Formula & System & Method & Maximum dynamically screened moment of a d shell in the paramagnetic state [Bohr magnetons] & Largest instantaneous d-shell magnetic moment [Bohr magnetons] \\
\hline
ilmenite-type MnNaCl$_3$ & -3% biaxial strain in the (11-20) plane & PBEsol+DMFT & 4.876 & 4.888 \\